Simulation summary

Compound	System	Method	Remark	Mean length of the stretching bonds [Å]
α-cristobalite SiO2(101) with 4.9 single silanols per nm²	band of the antisymmetric C-H stretch of CH3 bonded to C (4 modes per cell) at the reacting site after the step O-H* + Hf(MeCp)2Me(OMe) → O-Hf(MeCp)2Me* + MeOH, 1.6 nm² cell	PBEsol	the product may have lower forms	1.103